Relaxed structures from a DFT study of CH2NCH adsorbed on Al-terminated Ni2Al3(10-11)

They can include metastable forms and reference structures, such as a clean host or a free molecule. Learned potentials proposed many of the starting structures, and made any amorphous part.

A slab (Al60C2H3NNi30), relaxed in rev-vdW-DF2 with the first 50 atoms held:
96
Lattice="11.7163 0 0 -5.5533 10.3166 0 0 0 25" pbc="T T F"
Al 5.361 1.13 6
Al 1.908 3.193 6
Al -1.546 5.256 6
Al 6.716 7.32 6
Al 3.262 9.383 6
Al 2.685 0.572 6.107
Al 8.154 1.882 6.054
Al -0.769 2.635 6.107
Al 4.7 3.946 6.054
Al 7.493 4.698 6.107
Al 1.246 6.009 6.054
Al 4.039 6.762 6.107
Al -2.208 8.072 6.054
Al 0.585 8.825 6.107
Al 6.055 10.136 6.054
Ni 9.837 0.777 7.418
Ni 6.383 2.841 7.418
Ni 2.929 4.904 7.418
Ni -0.524 6.967 7.418
Ni -3.978 9.031 7.418
Ni 7.162 0.221 7.528
Ni 3.708 2.284 7.528
Ni 0.254 4.348 7.528
Ni -3.2 6.411 7.528
Ni 5.063 8.474 7.528
Al 2.598 0.427 8.839
Al -0.856 2.49 8.839
Al 7.407 4.553 8.839
Al 3.953 6.617 8.839
Al 0.499 8.68 8.839
Al 5.391 1.179 8.892
Al 8.184 1.932 8.946
Al 1.937 3.243 8.892
Al 4.73 3.995 8.946
Al -1.517 5.306 8.892
Al 1.276 6.059 8.946
Al 6.746 7.369 8.892
Al -2.178 8.122 8.946
Al 3.292 9.433 8.892
Al 6.085 10.185 8.946
Ni 7.074 0.074 10.257
Ni 3.62 2.138 10.257
Ni 0.166 4.201 10.257
Ni -3.287 6.264 10.257
Ni 4.975 8.328 10.257
Ni 0.945 1.582 10.366
Ni 9.207 3.645 10.366
Ni 5.753 5.708 10.366
Ni 2.299 7.771 10.366
Ni -1.155 9.835 10.366
Al 8.099 1.787 11.618
Al 4.656 3.868 11.641
Al 1.184 5.933 11.643
Al 6.013 10.045 11.64
Al 2.602 0.448 11.686
Al -0.845 2.503 11.689
Al 3.971 6.64 11.718
Al -2.276 7.963 11.707
Al 0.501 8.672 11.703
Al 5.411 1.213 11.754
Al 1.965 3.292 11.757
Al 7.442 4.608 11.759
Al -1.493 5.331 11.814
Al 6.768 7.419 11.78
Al 3.314 9.469 11.763
Ni 9.085 3.422 13.141
Ni -1.241 9.69 13.134
Ni 9.915 0.833 13.25
Ni 0.83 1.447 13.164
Ni 6.409 2.869 13.234
Ni 5.681 5.528 13.239
Ni 2.203 7.578 13.198
Ni -3.9 9.136 13.225
Ni 2.96 5.002 13.258
Ni -0.549 7.076 13.336
Al 2.704 0.671 14.428
Al 7.995 1.546 14.381
Al -0.769 2.723 14.438
Al 4.511 3.669 14.404
Al 1.04 5.768 14.423
Al 0.677 8.922 14.436
Al 5.98 9.911 14.426
Al 5.33 1.104 14.474
Al 1.852 3.214 14.456
Al -1.652 5.262 14.542
Al 4.089 6.772 14.497
Al 6.754 7.34 14.513
Al 3.345 9.317 14.466
Al 7.417 4.489 14.571
Al -2.191 8.172 14.734
C 8.464 5.554 15.859
N -3.714 6.915 15.867
C -2.881 7.874 16.593
H 8.733 5.176 16.863
H -3.465 8.703 17.014
H -2.261 7.386 17.357

A slab (Al60C2H3NNi30), relaxed in rev-vdW-DF2 with the first 50 atoms held:
96
Lattice="11.7163 0 0 -5.5533 10.3166 0 0 0 25" pbc="T T F"
Al 5.361 1.13 6
Al 1.908 3.193 6
Al -1.546 5.256 6
Al 6.716 7.32 6
Al 3.262 9.383 6
Al 2.685 0.572 6.107
Al 8.154 1.882 6.054
Al -0.769 2.635 6.107
Al 4.7 3.946 6.054
Al 7.493 4.698 6.107
Al 1.246 6.009 6.054
Al 4.039 6.762 6.107
Al -2.208 8.072 6.054
Al 0.585 8.825 6.107
Al 6.055 10.136 6.054
Ni 9.837 0.777 7.418
Ni 6.383 2.841 7.418
Ni 2.929 4.904 7.418
Ni -0.524 6.967 7.418
Ni -3.978 9.031 7.418
Ni 7.162 0.221 7.528
Ni 3.708 2.284 7.528
Ni 0.254 4.348 7.528
Ni -3.2 6.411 7.528
Ni 5.063 8.474 7.528
Al 2.598 0.427 8.839
Al -0.856 2.49 8.839
Al 7.407 4.553 8.839
Al 3.953 6.617 8.839
Al 0.499 8.68 8.839
Al 5.391 1.179 8.892
Al 8.184 1.932 8.946
Al 1.937 3.243 8.892
Al 4.73 3.995 8.946
Al -1.517 5.306 8.892
Al 1.276 6.059 8.946
Al 6.746 7.369 8.892
Al -2.178 8.122 8.946
Al 3.292 9.433 8.892
Al 6.085 10.185 8.946
Ni 7.074 0.074 10.257
Ni 3.62 2.138 10.257
Ni 0.166 4.201 10.257
Ni -3.287 6.264 10.257
Ni 4.975 8.328 10.257
Ni 0.945 1.582 10.366
Ni 9.207 3.645 10.366
Ni 5.753 5.708 10.366
Ni 2.299 7.771 10.366
Ni -1.155 9.835 10.366
Al 8.1 1.789 11.63
Al 4.644 3.855 11.631
Al -2.248 7.966 11.65
Al 6 10.059 11.634
Al 2.614 0.458 11.71
Al 5.413 1.215 11.75
Al -0.838 2.518 11.724
Al 7.415 4.568 11.689
Al 1.189 5.91 11.681
Al 3.964 6.644 11.685
Al 0.503 8.678 11.716
Al 1.954 3.284 11.805
Al -1.494 5.326 11.83
Al 6.772 7.416 11.756
Al 3.307 9.463 11.766
Ni 5.671 5.549 13.125
Ni 0.829 1.416 13.215
Ni 6.396 2.907 13.232
Ni 9.075 3.449 13.166
Ni 3.023 5.014 13.189
Ni 2.199 7.595 13.196
Ni -3.929 9.116 13.217
Ni -1.264 9.664 13.154
Ni 9.864 0.822 13.254
Ni -0.473 6.995 13.343
Al 5.266 1.154 14.444
Al 7.952 1.601 14.395
Al 4.589 3.798 14.438
Al 7.475 4.678 14.445
Al 4.125 6.822 14.442
Al 5.896 9.819 14.4
Al 2.671 0.557 14.497
Al -0.825 2.554 14.496
Al 2.043 3.138 14.533
Al 1.209 5.816 14.542
Al 6.812 7.245 14.456
Al -2.321 7.917 14.454
Al 0.6 8.901 14.469
Al 3.234 9.352 14.48
Al -1.692 5.288 14.639
C 0.938 4.22 15.804
N -0.428 3.757 15.864
C -1.387 4.606 16.539
H 1.37 4.423 16.804
H 9.491 4.052 16.981
H -0.916 5.284 17.264

A slab (Al60C2H3NNi30), relaxed in rev-vdW-DF2 with the first 50 atoms held:
96
Lattice="11.7163 0 0 -5.5533 10.3166 0 0 0 25" pbc="T T F"
Al 5.361 1.13 6
Al 1.908 3.193 6
Al -1.546 5.256 6
Al 6.716 7.32 6
Al 3.262 9.383 6
Al 2.685 0.572 6.107
Al 8.154 1.882 6.054
Al -0.769 2.635 6.107
Al 4.7 3.946 6.054
Al 7.493 4.698 6.107
Al 1.246 6.009 6.054
Al 4.039 6.762 6.107
Al -2.208 8.072 6.054
Al 0.585 8.825 6.107
Al 6.055 10.136 6.054
Ni 9.837 0.777 7.418
Ni 6.383 2.841 7.418
Ni 2.929 4.904 7.418
Ni -0.524 6.967 7.418
Ni -3.978 9.031 7.418
Ni 7.162 0.221 7.528
Ni 3.708 2.284 7.528
Ni 0.254 4.348 7.528
Ni -3.2 6.411 7.528
Ni 5.063 8.474 7.528
Al 2.598 0.427 8.839
Al -0.856 2.49 8.839
Al 7.407 4.553 8.839
Al 3.953 6.617 8.839
Al 0.499 8.68 8.839
Al 5.391 1.179 8.892
Al 8.184 1.932 8.946
Al 1.937 3.243 8.892
Al 4.73 3.995 8.946
Al -1.517 5.306 8.892
Al 1.276 6.059 8.946
Al 6.746 7.369 8.892
Al -2.178 8.122 8.946
Al 3.292 9.433 8.892
Al 6.085 10.185 8.946
Ni 7.074 0.074 10.257
Ni 3.62 2.138 10.257
Ni 0.166 4.201 10.257
Ni -3.287 6.264 10.257
Ni 4.975 8.328 10.257
Ni 0.945 1.582 10.366
Ni 9.207 3.645 10.366
Ni 5.753 5.708 10.366
Ni 2.299 7.771 10.366
Ni -1.155 9.835 10.366
Al 8.129 1.802 11.639
Al 4.661 3.859 11.646
Al 1.187 5.933 11.646
Al -2.268 8.016 11.635
Al 1.972 3.3 11.719
Al 7.425 4.563 11.71
Al 3.971 6.65 11.719
Al 0.496 8.703 11.711
Al 5.996 10.035 11.669
Al 2.643 0.48 11.771
Al 5.441 1.216 11.765
Al -0.829 2.549 11.769
Al -1.509 5.369 11.762
Al 6.78 7.404 11.755
Al 3.304 9.479 11.755
Ni 0.847 1.402 13.103
Ni 9.899 0.835 13.246
Ni 2.976 4.985 13.227
Ni 5.64 5.527 13.201
Ni 2.187 7.586 13.202
Ni -3.957 9.12 13.237
Ni 6.438 2.935 13.273
Ni 9.096 3.439 13.271
Ni -0.47 7.059 13.268
Ni -1.293 9.643 13.274
Al 7.948 1.514 14.378
Al 1.877 3.148 14.364
Al 4.523 3.695 14.433
Al 7.562 4.842 14.439
Al 1.103 5.731 14.432
Al 6.606 7.382 14.434
Al -2.44 7.717 14.362
Al 0.667 8.954 14.439
Al 3.355 9.315 14.439
Al 5.27 1.155 14.456
Al -1.485 5.194 14.453
Al 4.031 6.753 14.5
Al 5.977 10.02 14.602
Al 2.622 0.508 14.711
Al -0.836 2.55 14.676
N 0.418 0.613 16.243
C -0.073 1.832 16.394
C 1.759 0.279 16.64
H -3.699 9.54 16.942
H 0.413 2.442 17.181
H 2.155 0.959 17.409
